{"compound": "hydroxylated monoclinic HfO2(-111) surface (terminal OH 2.3 nm⁻², bridging OH 2.3 nm⁻²) after adding HCl at 0.8 nm⁻²", "system": "recoil ejection of H2O from the surface, single trajectory, recoil energy 1.709 eV, whole H2O group kicked along the outward surface normal, 1 O–Hf bond to the surface, group's O atom 0.59 Å below the topmost atom, 1.31 nm² cell, 0 K", "method": "r2SCAN molecular dynamics", "remark": "may be off, as the trajectory didn't conserve energy well", "greatest force pulling the H2O back [eV/Å]": 1.20, "rise of the H2O at the greatest force [Å]": 0.42, "angle of its flight from the normal (as the H2O comes clear) [degrees]": 18, "kinetic energy of its lateral motion (as the H2O comes clear) [eV]": 0.03, "kinetic energy of its rotation and vibration (as the H2O comes clear) [eV]": 0.00, "kinetic energy of the slab (as the H2O comes clear) [eV]": 0.13}